Simulation summary

## CaCl5NaRb2 [Cmcm]
DFT (r2SCAN) results
r2SCAN band gap without spin-orbit coupling: 5.50 eV

## HgBF4 [C2/m]
DFT (r2SCAN) results
r2SCAN band gap without spin-orbit coupling: 3.38 eV

## Cs2NaLiSe2 [Ibam]
DFT (r2SCAN) results
r2SCAN band gap without spin-orbit coupling: 2.88 eV

## Cl5ORb2Re [I4mm]
DFT (r2SCAN) results
r2SCAN band gap without spin-orbit coupling: 0.91 eV

## C14H18Cl2HgN2 [P-4b2]
DFT (r2SCAN) results
r2SCAN band gap without spin-orbit coupling: 3.09 eV

## C16H10N4O5 [C2/c]
DFT (r2SCAN) results
r2SCAN band gap without spin-orbit coupling: 2.68 eV

## PbS4SiSr [P2_1/m]
DFT (r2SCAN) results
r2SCAN band gap without spin-orbit coupling: 2.57 eV

## AgBr6CsSn [P312]
DFT (r2SCAN) results
r2SCAN band gap without spin-orbit coupling: 1.53 eV